Calculated properties

Compound	System	Functional	Remark	Enthalpy at 298 K relative to the separated reactants [kJ/mol]
reactant-complex minimum along the gas-phase reaction coordinate for MoOF<sub>4</sub> + HOSiH<sub>2</sub>OSiH<sub>2</sub>OH → Mo(OSiH<sub>2</sub>OSiH<sub>2</sub>OH)(OH)F<sub>4</sub>	singlet; second reactant: a molecular model of a pair of neighbouring silanols; surface modeled: silica	PW6B95-D3(BJ)//ωB97X-D3(BJ)	not checked against measurements	-76.9
product adduct in the gas-phase ligand-exchange reaction of Ga(CH<sub>3</sub>)<sub>3</sub> with SiH<sub>2</sub>I<sub>2</sub> to give Ga(CH<sub>3</sub>)<sub>2</sub>I and SiH<sub>2</sub>ICH<sub>3</sub>	S = 0	PW6B95-D3(BJ)//ωB97X-D3(BJ)	not checked against measurements	-121.0